Calculated properties

- Cd₅Ga₃ in #47: PBEsol longest Ga bond length in the first coordination shell 3.336 Å
- Ga₅AlP₃As₃ in #25, -2% uniaxial strain along [001]: PBEsol longest Ga bond length in the first coordination shell 2.431 Å, strain averaged over the two transverse directions 0.649 %